In0.875Ga0.125As/In0.75Al0.25As on InP(001) by HSE06 with spin–orbit coupling => ΔE_c (In0.75Al0.25As relative to In0.875Ga0.125As) 0.340 eV, ΔE_v (In0.875Ga0.125As relative to In0.75Al0.25As) 0.169 eV, calculated band gap E_g of In0.875Ga0.125As 0.369 eV, calculated band gap E_g of In0.75Al0.25As 0.878 eV